| Formula | Space group | Case | Theory | Remark | Result |
|---|---|---|---|---|---|
| Si (Fd-3m) with In on 1.85% of the Si sites (9.2×10²⁰ cm⁻³) | - | periodic array of neutral dopants, at the undoped r2SCAN lattice, no spin-orbit coupling | TASK on r2SCAN geometries | not checked against measurements; the Fermi level is uncertain | hole Fermi energy measured down from the top of the valence band 0.326 eV; depth of the Fermi level below the CBM 1.096 eV |
| the gas-phase dissociative ionization e⁻ + GaMe3(PH3) → GaMe3 + PH3⁺ + 2 e⁻ | - | - | ωB97M-V//ωB97X-D3(BJ) | not checked against measurements | 0 K thermochemical threshold energy 10.10 eV |
| TiN | Fm3̄m | substitutional Ta on the Ti site at the coherent (111) twin boundary with the mirror plane on the cation layer | r2SCAN | - | tantalum Bader net charge at the nearest site to the fault plane 1.89 e; shortest interatomic distance from Ta at the site adjacent to the fault plane (closest site) 2.161 Å; Bader charge of Ta far from the fault 2.19 e; shortest interatomic distance to Ta at a site far from the fault 2.134 Å; V_rel (far from the fault) 2.7 Å^3 |
| 2H-MoS2 (P63/mmc) with Nb on 4.17% of the Mo sites (7.7×10²⁰ cm⁻³) | - | bulk layered crystal, periodic array of neutral dopants, at the undoped r2SCAN+rVV10 lattice, no spin-orbit coupling | TASK on r2SCAN+rVV10 geometries | not checked against measurements | doped-to-undoped band velocity ratio at the Fermi surface, corrected for supercell band folding 0.97; unfolded spectral weight at the Fermi level 88 %; Nb band character at EF 5.5 %; contribution of the replaced host atom to the band at the Fermi surface before doping 2.9 % |
| gaseous ReBr | - | name: rhenium monobromide | B2GP-PLYP-D3(BJ)//ωB97X-D3(BJ) | a ground state's spin is unsure | Eel(quintet) − Eel(septet) 0.05 eV |
| neutral loss of OH on electron ionization of gaseous In(OH)₃ (products: In(OH)₂⁺ + OH + 2 e⁻) | - | - | ωB97M-V//ωB97X-D3(BJ) | not checked against measurements | 0 K thermochemical threshold energy 11.21 eV |
| amorphous In-Ga-Zn-O (In:Ga:Zn = 2:1:1) | - | O atom (bonded to 1 In, 1 Ga and 2 Zn; 2.81 Å from the defect) at an O vacancy holding one H (charge +1; as H on metal; the missing O was bonded to 2 In and 2 Zn; nearest metals Zn at 2.0 Å, In at 2.2 Å, In at 2.2 Å, Zn at 2.5 Å and Zn at 3.5 Å) | HSE06 on r2SCAN geometries | such values missed their lab check; a learned potential made the glass; the sign means little, as η is near 1 | nuclear quadrupole coupling constant C_Q of ¹⁷O -1.96 MHz |
| co-substituted antipolar Pbca-Hf₀.₅Zr₀.₅O₂ with Al at a cation fraction of 12.5% and F at an anion fraction of 6.25% | - | σ = 0, single SQS configuration, Hf₁₄Zr₁₄Al₄O₆₀F₄ | HSE06 on r2SCAN+rVV10 geometries | not checked against measurements | calculated Eg (counting any defect levels) 5.48 eV |
| gas-phase dissociative ionization e⁻ + Ru(chd)(CO) → Ru(CO) + chd⁺ + 2 e⁻ | - | chd: 1,3-cyclohexadiene | PBE0-D3(BJ)//ωB97X-D3(BJ) | not checked against measurements | 0 K thermochemical threshold energy 10.40 eV |
| β-Si₃N₄ (0001) with surface densities of 6.0 nm⁻² for NH₂ and 6.0 nm⁻² for NH | - | surface N atom (bonded to 2 H and Si, and to Al of the adsorbate; donating 2 H bonds to N; level with the adsorbate-free surface's top heavy atom) beside intact adsorbed AlMeCl2, adsorbed at a surface density of 0.67 × 10¹⁴ per cm² | r2SCAN ΔSCF on r2SCAN+rVV10 geometries | its lab check passed, but had no case like this | N 1s BE (vs. E_vac of the adsorbate-free surface, one-point calibration to experiment) 402.93 eV; ΔEB(N 1s) relative to the substrate line 2.51 eV; initial-state contribution to the substrate-referenced nitrogen 1s binding-energy shift 1.80 eV; final-state (screening) contribution to the N 1s binding energy shift from the substrate line 0.71 eV |
| single Ga atom on freestanding pristine monolayer 1T-SnS₂ | - | - | rev-vdW-DF2 on r2SCAN+rVV10 geometries | the same calculation in r2SCAN+rVV10 missed its lab check | binding energy at the global-minimum site with respect to the free atom, positive if bound 2.92 eV; saddle-point energy for permeation relative to the free atom 0.55 eV |
| diamond cubic Si | - | cobalt at a substitutional site (CoSi), charge -1, spin 1, about Cs symmetry, nucleus: Si with 4 Si at 2.33 to 2.36 Å, 3.89 Å from the atom with the most spin, mean of 4 alike | DD-PBE0 on HSE06 geometries | - | site spin magnetisation (Voronoi-cell integration) 0.023 electrons |